DFT results

An In atom (neighbours O at 2.08, 2.16, 2.17 and 2.20 Å; nearest metal In at 2.93 Å; 2.22 Å from the defect) with the most spin in its sphere at an O vacancy (charge +1; the missing O was bonded to 1 In and 2 Zn; nearest metals Zn at 2.0 Å, In at 2.2 Å, Zn at 2.9 Å, Ga at 3.1 Å and Ga at 3.3 Å) in low-density amorphous structure of InGaZnO4 at 5.24 grams per cubic centimetre was studied in HSE06 on r²SCAN geometries (remark: a learned potential made the glass; it may ionize in a larger cell; this form is never the stable one in HSE06), where its s-orbital spin population in the atom's PAW sphere equals 0.141 electrons, its np↑ − np↓ within the atomic PAW sphere equals 0.042 electrons and its d-orbital spin population in the atom's PAW sphere equals 0.007 electrons.